| formula | symmetry | case | method | remark | top zone-centre optical mode [cm⁻¹] |
|---|---|---|---|---|---|
| magnesium selenide MgSe2 | R-3m, no. 166 | - | r2SCAN | without LO-TO splitting | 285 |
| gallium tantalum oxide GaTaO4 | Cmmm, no. 65 | - | PBEsol | without LO-TO splitting | 817 |
| CdZn3S3Te | P3m1, no. 156 | - | PET-MAD-S 1.6 (machine-learned potential) | without LO-TO splitting | 332 |
| KCN | Pnma, no. 62 | - | PBEsol | without LO-TO splitting | 2096 |
| LaIrAl3 intermetallic | I4mm, no. 107 | on the lattice of LaIrGa3 | r2SCAN | without LO-TO splitting | 354 |
| ZnHgO2 | C2/c | - | r2SCAN | without LO-TO splitting | 615 |
| rubidium lithium cadmium oxide RbLiCdO2 | C2/m, no. 12 | +3% biaxial strain in the (001) plane | PBEsol | without LO-TO splitting | 473 |
| D022 Pd3In | - | - | SOGGA | without LO-TO splitting | 213 |
| layered LiMoO2 | R-3m, no. 166 | at 6 GPa | HSE12s | without LO-TO splitting | 719 |
| CdHg3SSeTe2 | Cm, no. 8 | - | Stillinger-Weber (force field) | without LO-TO splitting | 329 |
| Mg2SeTe | P3m1, no. 156 | +4.5% shear strain between [0001] and [1-100] | r2SCAN | without LO-TO splitting | 296 |
| Ti2Pt | I4/mmm | - | PBEsol | without LO-TO splitting | 330 |
| gallium niobium oxide GaNbO4 | P2/c, no. 13 | - | PBEsol | without LO-TO splitting | 808 |
| CaMgIn | P4/nmm | - | PET-OMat-S (machine-learned potential) | without LO-TO splitting | 222 |
| SrSiO3 | Pm-3m, no. 221 | at 10 GPa | BLYP | without LO-TO splitting | 621 |
| Fr2WOCl5 | I4mm, no. 107 | +3% biaxial strain in the (001) plane, other dimensions held | r2SCAN | without LO-TO splitting | 975 |